Calculated properties

1. Mn (manganese metal) (Fm-3m), face-centered cubic starting structure: DFT-PBE DOS at the Fermi level 1.535 states/eV per atom, mean Fermi velocity ⟨vF⟩ 3.970 10⁵ m/s
2. ScAlO3 (scandium orthoaluminate) (R-3), R3 configuration, 36% heteroatomic pairs: DFT-PBEsol (remark: doubtful) direction-averaged hole mass mh (harmonic mean) 1.450 m_e
3. NbTaTi2O8 (Pm), under biaxial strain of +2.4% in the (100) plane: DFT-PBEsol (remark: doubtful) mean density of states in a window of roughly ±0.4 eV centred on EF 0.509 states/eV per atom
4. Al3As2Sb (Imm2), under biaxial strain of -2% in the (001) plane: DFT-PBEsol (remark: doubtful) εs 12.3
5. Sn4GeSi7 (Cm), ε_[010] = -1%, uniaxial: DFT-r2SCAN unit-cell parameter a 18.11 angstrom, lattice parameter b 4.067 angstrom, unit cell dimension c 8.298 angstrom, ρ_calc 4.161 g/cm^3, mean nearest-neighbour distance 2.459 angstrom, d_min(Si–first shell) 2.369 angstrom
6. TiSiO4 (titanium orthosilicate) (F-43m): DFT-PBE arithmetic mean of the Voigt and Reuss shear moduli 25.17 GPa, E_VRH 70.15 GPa, elastic tensor component C11 131.9 GPa, elastic tensor component C12 98.72 GPa, elastic tensor component C44 33.31 GPa
7. Cu3Co2 (R-3m), under biaxial strain of -3% in the (0001) plane: MACE-MPA-0 (machine-learned potential) E_strain 27.77 meV per atom, half-trace of the in-plane stress tensor (compression negative) -14.05 GPa
8. MnV2O6 (manganese(II) metavanadate) (C2/m): DFT-PBE direction-averaged hole mass mh (harmonic mean) 2.554 m_e, largest local magnetic moment (spin contribution) 4.217 Bohr magnetons